formula & symmetry & case & functional & surface energy [J/m²] \\
\hline
Pd$_{2}$InO$_{4}$ (palladium indium oxide) & I4$_{1}$/a & (101)-oriented surface & r2SCAN+rVV10 & 1.88 \\